Computed values

With r²SCAN+rVV10, we obtain for the reaction Ga(CH3)3(g) → Ga(CH3)2* + CH3* (dissociative adsorption) at two bonded surface atoms (bare Si and bare Si) on otherwise H-saturated Si(110) (surface supercell of 1.25 nm²) (remark: the saddle may be that of another motion) a TS distance between the Ga and Si atoms that become bonded of 2.66 Å, a TS distance between the C and Si atoms that become bonded of 3.01 Å, a TS bond length of the Ga–C bond that is cleaved of 2.02 Å and a lower limit of the transition-state imaginary frequency of 36 cm⁻¹.